We ran DFT (r2SCAN) on a dilute Sn impurity in orthorhombic ScTi₂N₃ (Immm, orthorhombic) (remark: it replaces Ti; with a chemical potential of -2.86 eV for the replaced atom) and found that its solution energy E_sol (elemental solute reference) is 3.39 eV. When the (Ti_Si–Oᵢ) defect complex in 4H-SiC is calculated with hybrid DFT (HSE06) (remark: shallow levels aren't counted), the highest stable charge state is 1 e and the lowest stable q is -2 e. We ran r2SCAN with HSE06 band edges on Seᵢ in spinel MgSc₂Se₄ and found that its PL band width W(300 K) for electron capture by the +1 state is 0.33 eV. When the (As_Si–C_O) defect complex in α-quartz SiO₂ (P3₂21, trigonal) is calculated with PBE0 (remark: As_Si–C_O(-3) has rearranged away from the named sites; the host may rearrange around As_Si–C_O(-3); As_Si–C_O(-3) may not be converged; As_Si–C_O can rearrange into a lower defect), the binding energy E_b ((As_Si-C_O) (q = -3) from As_Si (q = -1) + C_O (q = -2), positive means attraction) is -0.71 eV.